{"compound": "Ni4 Pt1", "space_group": "I4/m, tetragonal", "method": "hybrid DFT (HSE06)", "remark": "doubtful: it relaxed to a cell whose proportions differ from the given one's by over 8%", "density of electronic states g(E) within roughly 0.4 eV on either side of the Fermi level [states/eV per atom]": 0.393, "spin polarisation near the Fermi level [%]": -42.75, "maximum atom-resolved spin moment [μB]": 0.988}
{"compound": "Ag1 Y1", "space_group": "Pm-3m, cubic", "method": "DFT (r2SCAN)", "density of electronic states g(E) within roughly 0.4 eV on either side of the Fermi level [states/eV per atom]": 0.657}
{"compound": "Ta4SiC", "space_group": "P2/m", "method": "MS-PBEl", "density of electronic states g(E) within roughly 0.4 eV on either side of the Fermi level [states/eV per atom]": 0.429, "mixing energy relative to Ta2C and Ta2Si in the P-3m1 structure [meV/atom]": 187.7}
{"compound": "Au4 Pb1 Sb4 Sn1", "space_group": "C2/m, monoclinic", "method": "hybrid DFT (HSE06)", "density of electronic states g(E) within roughly 0.4 eV on either side of the Fermi level [states/eV per atom]": 0.401, "mixing energy relative to Au2SnSb2 and Au2PbSb2 in the R-3m structure [meV/atom]": 1.168}
{"compound": "C2 Hf1 Lu2", "space_group": "Immm, orthorhombic", "method": "r2SCAN+SOC", "density of electronic states g(E) within roughly 0.4 eV on either side of the Fermi level [states/eV per atom]": 0.360}
{"compound": "cubic perovskite SrFeO3", "space_group": "Pm-3m", "method": "DFT (LDA)", "density of electronic states g(E) within roughly 0.4 eV on either side of the Fermi level [states/eV per atom]": 0.266, "spin polarisation near the Fermi level [%]": -35.50, "maximum atom-resolved spin moment [μB]": 2.527, "experiment": "ordered moment = 2.7 μB (cubic perovskite, for Fe, spiral order, near-stoichiometric oxygen)"}
{"compound": "Co1 Ni1 Zr4", "space_group": "I422, tetragonal", "method": "DFT (LDA)", "density of electronic states g(E) within roughly 0.4 eV on either side of the Fermi level [states/eV per atom]": 1.214}
{"compound": "Fe3 Ga1 Si2", "space_group": "P6/mmm, hexagonal", "system": "ε_biax = -1.6% in the (0001) plane", "method": "TM", "density of electronic states g(E) within roughly 0.4 eV on either side of the Fermi level [states/eV per atom]": 0.409, "maximum atom-resolved spin moment [μB]": 1.625}